DFT results

| Compound | Symmetry | Case | Theory | Remark | Result |
|---|---|---|---|---|---|
| 7 at.% F-doped silica glass (SiOF) modeled as Si₃₆F₈O₆₈ | - | reaction Si-O + H2 → Si-H + H-O of one molecule with one Si-O bond, typical-bond average, N = 3 | r2SCAN+rVV10 | barely checked against measurements; the glass is a bond-switching model; probably about 0.2 eV too low, to judge by coupled cluster on molecules; at some sites a higher saddle may lie on the way | reaction barrier measured from the free molecule and the empty glass 2.65 eV; barrier to reaction from the molecule's energetically most favourable state beside the bond 2.77 eV |
| InP (indium(III) phosphide) | P6₃mc | γ-line for a rigid shift of 1/3[1̄21̄0] on the (101̄0) plane, interplanar spacing 2.41 Å at the slip plane | LDA on r2SCAN geometries | not checked against measurements | γ_usf, relaxed parallel as well as perpendicular to the slip plane 928 mJ/m² |